Computed values

CaHgF4 (space group P4/mmm) by GGA-PBEsol -> elastic Debye temperature 290.4 K
HfNb3AuIn (space group P1, No. 1) by GGA-PBEsol -> elastic Debye temperature 274.1 K
VGeBi (space group I4mm, No. 107) by HSE06 -> elastic Debye temperature 263.4 K
SrPb2O2I2 (space group C2/m, No. 12) by vdW-DF-cx -> elastic Debye temperature 154.8 K
BaPbCl4 (space group P4/mmm, No. 123) by optB88-vdW -> elastic Debye temperature 166.8 K
In2AlAs2Sb (space group Cm) by GGA-PBEsol -> elastic Debye temperature 249.8 K
Cs2LiIrCl6 (space group Fm-3m, No. 225) by r²SCAN -> elastic Debye temperature 184.0 K
ZnAl2SnN4 (space group I-4, No. 82) by GGA-PBEsol -> elastic Debye temperature 613.2 K
CsLaTe2 (space group R-3m, No. 166) by GGA-PBEsol -> elastic Debye temperature 158.3 K
Li2TlAsI6 (space group R-3) by HSE06 -> elastic Debye temperature 119.2 K
RbLi2InBr6 (space group R-3, No. 148) by GGA-PBEsol -> elastic Debye temperature 145.7 K
ordered CaS0.2Se0.8 (space group Immm, No. 71) by GGA-PBEsol -> elastic Debye temperature 354.0 K, hole mass (harmonic mean over directions) 0.396 m_e
Rh5Pt (space group Cmmm, No. 65) by GGA-PBEsol -> elastic Debye temperature 468.0 K
Ru (ruthenium) by r²SCAN -> elastic Debye temperature 573.3 K; vs measured: Debye temperature 600 K (hexagonal, approximate)
BaHN (space group I4mm) by GGA-PBEsol -> elastic Debye temperature 254.1 K
RhMg (space group R-3m, No. 166) by GGA-PBEsol -> elastic Debye temperature 405.0 K
PdAgC2 (space group R-3m, No. 166) by GGA-PBEsol -> elastic Debye temperature 290.0 K
BeZnSn2As4 (space group I-4, No. 82) by GGA-PBEsol -> elastic Debye temperature 303.4 K
BaCaN4 (space group C2) by GGA-PBEsol -> elastic Debye temperature 353.0 K
ordered Ga0.25Al0.75N (space group Cm, No. 8) by PET-OMAD-S (machine-learned potential) -> elastic Debye temperature 787.2 K
Cs2KOCl (space group P4/mmm, No. 123) by GGA-PBEsol -> elastic Debye temperature 172.7 K
CsAuTeSe2 (space group C2/c) by GGA-PBEsol -> elastic Debye temperature 117.8 K
K4GaI5 (space group I4, No. 79) by GGA-PBEsol -> elastic Debye temperature 128.4 K
CaSbAsO6 (space group P312) by GGA-PBEsol -> elastic Debye temperature 493.9 K